Computed values

Compound & System & Functional & Remark & Surface stress along the cell's 5.12 Å edge (positive if tensile) [N/m] & Surface stress perpendicular to the cell's 5.12 Å edge (positive if tensile) [N/m] & Magnitude of the shear surface stress along the cell's 5.12 Å edge [N/m] \\
\hline
free-standing brookite TiO₂ nanosheet with (100) faces and 6 cation layers & (a, b, c) = (9.2, 5.4, 5.1) Å for indexing, 2:1 Cl-for-O exchange on both faces, 1 O replaced per face per 28 Å² cell & r2SCAN+rVV10 & not checked against measurements & -4.95 & -2.33 & 0.11 \\